ordered Ga₀.₅Al₀.₅Sb (#11)
functional: PET-OMAD-S (machine-learned potential)
elastic Debye temperature: 239.9 K

BaAuO₂ (#12)
functional: r²SCAN
elastic Debye temperature: 225.9 K

diindium trioxide (#58)
functional: GGA-PBEsol
elastic Debye temperature: 247.3 K

BeNa2I3Br (Cm)
functional: r²SCAN
elastic Debye temperature: 120.3 K

In3GaAlAs5 (Cm)
functional: PET-OMat-S+D3(BJ) (machine-learned potential)
elastic Debye temperature: 264.1 K

Ta₂Nb (#139)
functional: r²SCAN
elastic Debye temperature: 256.1 K

Tl₂LiIrCl₆ (#87)
functional: HSE12s
elastic Debye temperature: 129.7 K

Al2SiSe (I-42d)
functional: GGA-PBEsol
elastic Debye temperature: 383.6 K

HfTiNbIn (#99)
functional: HSE06
elastic Debye temperature: 302.2 K

NaAlSbH (#186)
functional: GGA-PBEsol
elastic Debye temperature: 282.1 K

TlCuAgInCl₆ (#146)
functional: PET-OMat-S (machine-learned potential)
elastic Debye temperature: 119.8 K

Ru₃Al₂Si (#65)
functional: GGA-PBEsol
elastic Debye temperature: 553.8 K